DFT results

compound	symmetry	functional	remark	result
PdSr2O3	#71	r2SCAN with independent particles and HSE06's gap, at 589 nm	-	birefringence at 589 nm (if below the direct band gap) 0.227; refractive index n at 589 nm (below the direct band gap) 2.23
TaMnCu6S8	#115	r²SCAN	-	ρ 4.49 g/cm³; E_compound − E_competing phases 20 meV/atom; cohesive energy (E_coh) 4.22 eV per atom
CuNOF4	#2	a learned potential, harmonic, on a structure that the potential relaxed and DFT didn't	-	wavenumber of the lowest-lying q = 0 optical phonon computed with an ML potential (negative for an unstable mode) 50 1/cm; maximum phonon frequency at Γ from a machine-learned interatomic potential (no NAC) 2349 1/cm; MLIP-predicted frequency of the softest cell-doubling mode (negative for an unstable mode) 30 1/cm; wavenumber of the largest imaginary mode from a machine-learned force field (written as negative, 0 if absent) 0 1/cm; MLIP maximum phonon frequency 2356 1/cm; mean phonon frequency ⟨ω⟩ (MLIP) 374 1/cm
AlGa3La2N6 (100) surface	#1	r²SCAN	-	surface energy 1.37 J/m2
ZnCa2Sb2	#6	r²SCAN	-	formation enthalpy -0.96 eV per atom
NiMg2O3	#12	r2SCAN+U	-	G-modulus 126 GPa; modulus of elasticity 307 GPa
Al6WO12	R-3	r2SCAN, of the electrons alone, at long wavelengths	-	n_max − n_min 0.036; refractive index n 1.983
Ca2PtH2	P-3m1	HSE06	-	calculated E_g (direct) 0.89 eV; ρ 5.12 g/cm³
SnNa3Cl7 (22-1) surface	#8	r2SCAN+rVV10	perhaps lowered by a distortion	surface energy 0.19 J/m2
Zn2CdGe3As2P4 (110) surface	#122	r²SCAN	-	surface energy 0.75 J/m2
LuB3O6	#9	r²SCAN	-	static ε_r 7.4
Ga2V5C3	#166	r²SCAN	-	ρ 6.38 g/cm³; E_compound − E_competing phases -1 meV/atom; cohesive energy (E_coh) 5.78 eV per atom; N(E_F) 0.51 per eV per atom